DFT results

Compound & Method & First-neighbor distance to Ag at the foot of the step [Å] & Bader atomic charge at the step foot [e] & Hirshfeld local magnetic moment magnitude at the bottom of the step [μ_B] \\
\hline
a single Sn adatom at a close-packed step of Ag(100) & r2SCAN+rVV10 & 2.81 & 0.26 & 0.00 \\